Calculated properties

When Ge2PdPt2SiTi3 (Amm2, #38) is calculated with DFT-LDA (remark: doubtful: it includes the strain energy of another functional's geometry), the enthalpy of mixing ΔH_mix from the P-62m end members Ti3Pd3Ge2Si and Ti3Pt3Ge2Si is -4.774 meV per atom.